monoclinic tantalum molybdenum tungsten boride (Ta3Mo2WB6) (C2) by r²SCAN+SOC => volume 10.7 Å³ per atom
orthorhombic ordered Ga0.5Al0.5P (Pmm2) by r²SCAN-L => volume 20.3 Å³ per atom
Ca2TeO (P4/mmm) by r2SCAN => volume 24.8 Å³ per atom
CuHg2AlS4 (I-42m) by PBEsol => volume 21.4 Å³ per atom